{"compound": "amorphous InGaZnO4 of low density (5.24 g/cm³)", "system": "O atom (bonded to 1 In, 1 Ga and 1 Zn; 2.63 Å from the defect) at interstitial H (charge +1; as a hydroxyl; nearest metals Ga at 2.4 Å, Zn at 2.5 Å, In at 2.9 Å, Zn at 2.9 Å and Zn at 3.0 Å)", "method": "LAK on r²SCAN geometries", "remark": "such values missed their lab check; a learned potential made the glass; includes a lasting rearrangement of the glass; the sign means little, as η is near 1", "¹⁷O C_Q [MHz]": -4.81}